DFT results

NaY(BH4)4 (sodium yttrium borohydride) in C222_1, orthorhombic, (110) surface, Na-terminated, with 3 H beneath by r²SCAN => change in distance of the outermost Na atoms from the slab midplane on relaxation -0.88 angstrom
KNaThF6 in P-3, (0001) surface, ending in K over 3 F by r²SCAN => change in distance of the outermost K atoms from the slab midplane on relaxation -0.14 angstrom
LaCuZr2N4 in Cmcm, orthorhombic, (001) surface, terminated by half a plane of LaCuN, with N beneath by r²SCAN => change in distance of the outermost Cu atoms from the slab midplane on relaxation 0.01 angstrom, change in distance of the outermost N atoms from the slab midplane on relaxation -0.03 angstrom, change in distance of the outermost La atoms from the slab midplane on relaxation -0.31 angstrom
C40 NbSi2 in P6222, (0001) surface, ending in NbSi2 over NbSi2 by r²SCAN => change in distance of the outermost Nb atoms from the slab midplane on relaxation -0.04 angstrom, change in distance of the outermost Si atoms from the slab midplane on relaxation 0.03 angstrom
YPdSi2 in Pnma, orthorhombic, (100) surface, terminated by half a plane of Pd, with Y beneath by r²SCAN => change in distance of the outermost Pd atoms from the slab midplane on relaxation -0.35 angstrom
epsilon-Au3In, (010) surface, terminated by half a plane of AuIn, with 2 Au beneath by r²SCAN => change in distance of the outermost In atoms from the slab midplane on relaxation -0.18 angstrom, change in distance of the outermost Au atoms from the slab midplane on relaxation -0.30 angstrom
C40 TaGe2 in P6422, (11-21) surface, ending in TaGe2 over TaGe2 and TaGe2 by r²SCAN => change in distance of the outermost Ge atoms from the slab midplane on relaxation 0.01 angstrom, change in distance of the outermost Ta atoms from the slab midplane on relaxation -0.32 angstrom
Fe2Ga3 in P-3m1, (11-20) surface, ending in Fe2Ga3 over Fe2Ga3 by r²SCAN => change in distance of the outermost Fe atoms from the slab midplane on relaxation -0.12 angstrom
BaSrAg3 in Cmcm, orthorhombic, (021) surface, BaAg-terminated, with Ag beneath by r²SCAN => change in distance of the outermost Ba atoms from the slab midplane on relaxation -0.25 angstrom, change in distance of the outermost Ag atoms from the slab midplane on relaxation -0.29 angstrom
Sc2FeSi2 in C2/m, (010) surface, ending in Sc2FeSi2 over Sc2FeSi2 by r²SCAN => change in distance of the outermost Fe atoms from the slab midplane on relaxation 0.00 angstrom
A15 trivanadium silicide, (110) surface, terminated by half a plane of V, with V and Si beneath by r²SCAN => change in distance of the outermost V atoms from the slab midplane on relaxation -0.23 angstrom
Y3InN in Pm-3m, (111) surface, ending in half a plane of N over Y3In by r²SCAN => change in distance of the outermost N atoms from the slab midplane on relaxation -0.45 angstrom
Cu2O(SO4) in C2/m, (10-1) surface, ending in O over O and Cu by r²SCAN => change in distance of the outermost O atoms from the slab midplane on relaxation 0.00 angstrom
Lu2Cu2O5 in Pna21, (110) surface, ending in CuO over half a plane of Lu, O and Lu by r²SCAN => change in distance of the outermost Cu atoms from the slab midplane on relaxation -0.46 angstrom, change in distance of the outermost O atoms from the slab midplane on relaxation -0.17 angstrom
ZrMnRh2 in P4/mmm, tetragonal, (111) surface, ZrMnRh2-terminated, with ZrMnRh2 beneath by r²SCAN => change in distance of the outermost Zr atoms from the slab midplane on relaxation 0.01 angstrom, change in distance of the outermost Mn atoms from the slab midplane on relaxation 0.02 angstrom, change in distance of the outermost Rh atoms from the slab midplane on relaxation -0.15 angstrom
NASICON-type BaZr4(PO4)6, (10-14) surface, O-terminated, with Zr2O2 beneath by r²SCAN => change in distance of the outermost O atoms from the slab midplane on relaxation 0.08 angstrom
HfO2 in P42/nmc, (101) surface, ending in O over O and 2 Hf by r²SCAN => change in distance of the outermost O atoms from the slab midplane on relaxation 0.01 angstrom
CdI2-type germanium diiodide in P-3m1, trigonal, (10-11) surface, I-terminated, with Ge beneath by r2SCAN+rVV10 => change in distance of the outermost I atoms from the slab midplane on relaxation -0.01 angstrom
NaCl-type strontium oxide, (110) surface, terminated by half a plane of SrO, with SrO beneath by r²SCAN => change in distance of the outermost Sr atoms from the slab midplane on relaxation -0.17 angstrom, change in distance of the outermost O atoms from the slab midplane on relaxation -0.24 angstrom
ordered Cd0.75Zn0.25S in P-43m, cubic, (100) surface, terminated by half a plane of Cd, with 2 S beneath by r²SCAN => change in distance of the outermost Cd atoms from the slab midplane on relaxation -1.18 angstrom
PtCuIn4 in P4/mmm, tetragonal, (101) surface, terminated by 2 In, with PtCu beneath by r²SCAN => change in distance of the outermost In atoms from the slab midplane on relaxation -0.04 angstrom
NiAs-type manganese antimonide, (0001) surface, terminated by half a plane of Sb, with Mn beneath by r²SCAN => change in distance of the outermost Sb atoms from the slab midplane on relaxation 0.08 angstrom
monoclinic wolframite-type CuWO4 in P2/c, (100) surface, ending in half a plane of Cu over O by r²SCAN => change in distance of the outermost Cu atoms from the slab midplane on relaxation -0.78 angstrom
NiAs-type rhodium monotelluride, (10-11) surface, terminated by half a plane of Rh, with Te beneath by r²SCAN => change in distance of the outermost Rh atoms from the slab midplane on relaxation -2.23 angstrom